Computed values

KIn2F7 [Cmmm]
functional: r²SCAN
enthalpy of formation: -2.90 eV per atom

FeAu [P4/nmm]
functional: GGA-PBEsol
enthalpy of formation: 0.11 eV per atom